PtSnTiSe6 (space group P312); r2SCAN+rVV10 (remark: doubtful); CBM effective mass: 1.10 m_0
Cs2Sb2SSe3 (space group P1); DFT (r2SCAN); CBM effective mass: 0.66 m_0
BeCd3ZnTe5 (space group R3m); DFT (r2SCAN); CBM effective mass: 0.12 m_0
CaHOAt (space group C2/m); HSE03; CBM effective mass: 0.26 m_0
NiSr2I6 (space group C2/m); hybrid DFT (HSE06); CBM effective mass: 0.80 m_0
CaBa2F6 (space group Immm); DFT (PBEsol); CBM effective mass: 0.51 m_0
TiAs2O6ClF (space group P3); BEEF-vdW (remark: doubtful); CBM effective mass: 2.23 m_0
CdCu2GeSSe3 (space group Cm); hybrid DFT (HSE06); CBM effective mass: 0.12 m_0